Simulation summary

r2SCAN+rVV10 gives the B_C defect (site 1 of 2) in Na₂Ca₂C₃O₉ in #38 (site fraction 1/6) an energy of substitution of -0.4 eV.